Crystal; System; Method; Remark; Result
TiN(100) (clean surface); "reaction [C4H10O3P]* + Mo(CO)6 → [C4H10O3P]Mo(CO)5* + CO at a full inhibitor layer of butylphosphonic acid (bound by BuPO3H2 → PC4H10O3* + ½ H2; 5.6 per nm²), lateral cell area: 1.78 nm²"; r2SCAN+rVV10; "not checked against measurements; from a constrained structure, not a true saddle"; "ΔE‡ relative to the separated reactants 7.01 eV; E_a from the adsorbed state 7.32 eV"
methylated amorphous SiO2 (a model of SiOCH), with 2.8 Si-CH3 and 1.4 OH per nm²; reaction Si(NCO)4 → SiC4N4O4(CH3)* (in which the surface's Si-C bond parts, with what it took from the surface in brackets), 1.45 nm² cell; rev-vdW-DF2//r2SCAN+rVV10; "not checked against measurements; one patch of a glass that a learned potential made; the slab may have a lower form"; ΔE, separated reactants → adsorbed products -1.03 eV
OH-terminated monoclinic HfO₂(-111) (2.3 terminal and 2.3 bridging OH nm⁻²); "reaction Hf(NMe2)4 → Hf(NMe2)3* + NMe2* (Hf(NMe2)4 = tetrakis(dimethylamido)hafnium) at a full inhibitor layer of (dimethylamino)trimethylsilane (bound by SiMe3(NMe2) + H* → SiC3H9* + C2H7N; 3.1 per nm²), lateral cell area: 1.31 nm²"; rev-vdW-DF2//r2SCAN+rVV10; "not checked against measurements; from a constrained structure, not a true saddle"; "ΔE‡ relative to the separated reactants 4.28 eV; E_a from the adsorbed state 4.86 eV; ΔE_TS = E_TS(with inhibitor) − E_TS(without inhibitor), best site on each surface 5.95 eV"
a-Al₂O₃ with 7.2 F/nm²; reaction F* + Hf(MeCp)2Me(OMe) → OMe* + Hf(MeCp)2MeF (Hf(MeCp)2Me(OMe) = methoxo(methyl)bis(methylcyclopentadienyl)hafnium), supercell area 2.22 nm², p_gas = 10 Pa; transition-state theory on rev-vdW-DF2//r2SCAN+rVV10; "this method missed its lab check on sticking probabilities; a higher saddle may lie on the way; one patch of a glass that a learned potential made; the slab has a lower form"; "E_a(from adsorbed state, 250 °C) in the Arrhenius rate law 1.20 eV; common logarithm of the forward reaction rate coefficient (per second, from the adsorbed state) at 250 °C 0.6; base-10 logarithm of the reverse rate coefficient in s⁻¹ at 250 °C 7.4; log10 of the reaction probability at 250 °C -2.3"
clean (110) surface of tungsten; "reaction [C8H17S]* + HfCl4 → Cl* + [C8H17S]HfCl3 at a full inhibitor layer of 1-octanethiol (bound by OctSH → C8H17S* + ½ H2; 6.1 per nm²), supercell area 1.48 nm², p_gas = 10 Pa"; transition-state theory on r2SCAN+rVV10; "not checked against measurements; from a constrained structure, not a true saddle; the top may be a constrained point on the way into the layer; with estimated vibrations"; "log10 of the first-order pre-exponential factor for reaction of the adsorbed species in s⁻¹ at 250 °C 11.6; common logarithm of the forward reaction rate coefficient (per second, from the adsorbed state) at 250 °C -37.2"
bare cubic TaN(100), distorted; acetylacetone (enol) adsorbed, 1.54 nm² cell; optB88-vdW//r2SCAN+rVV10; "not checked against measurements; a structure isn't fully relaxed; its electronic state is in doubt; the ideal slab's distortion is peculiar to this cell"; E_ads of the molecule (negative = bound) -3.16 eV
clean (0001) surface of ruthenium; "reaction HfCl4 → HfCl3* + Cl* at a full inhibitor layer of 1,2-ethanedithiol (bound by ethanedithiol → C2H5S2* + ½ H2; 3.2 per nm²), less one molecule per cell,, lateral cell area: 1.57 nm²"; optB88-vdW//r2SCAN+rVV10; not checked against measurements; ΔE, separated reactants → adsorbed products -2.68 eV
clean (111) surface of copper; "Si(NCO)4 adsorbed on a full inhibitor layer of aniline (bound by aniline → C6H6N* + ½ H2; 5.4 per nm²), lateral cell area: 1.48 nm²"; r2SCAN+rVV10; not checked against measurements; E_ads of the molecule (negative = bound) -0.45 eV